Computed values

Q: What does PBEsol+SOC give for cubic perovskite SrFeO3 (Pm-3m) (spins up-up-down)?
A: The largest single-site spin moment (m_max) is 2.804 Bohr magnetons, the largest absolute orbital contribution to an atom's magnetic moment is 0.028 Bohr magnetons and the total energy with respect to the ferromagnetically initialised state is 211.4 meV per Fe atom.
As measured, SrFeO3 (cubic perovskite, Pm-3m) has an ordered moment of 2.7 μB (for Fe, spiral order, near-stoichiometric oxygen).

Task: estimate the HSE06 result for HfPd2Ge2 (I4/mmm, #139) (lattice parameters set to Co2HfGe2 values).
Answer: calculated E_gap 0.00 eV

Task: estimate the PBEsol result for Mg2LaBiO6 (R3) (R3 order with 50% unlike pairs).
Answer: mean atomic volume 12.8 Å^3/atom

Q: What does HSEsol give for CdMg5 (Amm2, #38)?
A: The mean atomic volume is 21.8 Å^3/atom.

Task: estimate the WC result for bismuth monotelluride (F-43m, #216) (remark: doubtful).
Answer: mean density of states in a window of roughly ±0.2 eV centred on EF 0.830 states/eV per atom and ⟨vF⟩ 6.212 10⁵ m/s

Q: What does LAK give for Al2YLaO6 (Imm2, #44) (at 3 GPa)?
A: The mean atomic volume is 10.6 Å^3/atom.

Task: estimate the WC result for BiCsS2 (R3m, #160) (lattice parameters set to RbBiS2 values).
Answer: hole effective mass (harmonic mean over directions) 1.114 m₀

Task: estimate the MS-PBEl result for Sn2NiLa (Cmcm, #63).
Answer: mean density of states in a window of roughly ±0.2 eV centred on EF 0.471 states/eV per atom

Task: estimate the r²SCAN result for Pt3Pd5W4 (C2, #5).
Answer: mass density 17.07 g/cm³, ⟨dNN⟩ 2.720 Å, lattice parameter along the a axis 9.199 Å, cell length b 8.253 Å, c 4.818 Å and ∠(a, c) of the conventional cell 99.75 °

Q: What does WC give for Pb4Sn4SeSTe6 (P-1, #2) (remark: doubtful: it includes the strain energy of another functional's geometry)?
A: The ΔHf is -0.41 eV per atom.

Q: What does r²SCAN give for AuNi3Nb8 (C2/m, #12)?
A: The mean atomic volume is 16.0 Å^3/atom.

Task: estimate the r²SCAN result for Ba2AgAuIn (Imm2).
Answer: ΔHf -0.56 eV per atom